PBEsol+SOC gives gamma-MnS (remark: not the ground state) a calculated VBM–CBM gap of 0.00 eV.
HSE06 gives CGeSi (I-4m2, no. 119) (remark: doubtful) a calculated VBM–CBM gap of 0.21 eV.